DFT results

Crystal	Case	Theory	Remark	Initial-state Ga 1s binding-energy shift (relative to its element's mean in the defect-free film) [eV]	Initial-state Ga 1s binding-energy shift (relative to the same atom without the defect) [eV]
reduced-density amorphous InGaZnO₄ (ρ = 5.24 g cm⁻³)	Ga atom (neighbours O at 1.86, 1.88 and 1.88 Å; H at 1.57 Å; nearest metal Zn at 2.94 Å; 1.57 Å from the defect) at an O vacancy holding one H (charge -1; as H on metal; the missing O was bonded to 2 Ga and 2 Zn; nearest metals Ga at 1.8 Å, Zn at 2.5 Å, Ga at 2.9 Å, In at 3.3 Å and Zn at 3.5 Å)	r2SCAN	not checked against measurements; a learned potential made the glass; it may ionize in a larger cell; metals trap two of the electrons, and in HSE06 such forms are almost never as stable as charge +1; includes a lasting rearrangement of the glass; without the cell's charged background, about 0.2 eV higher per unit of positive charge; with the core hole its sign may differ	-0.10	-0.24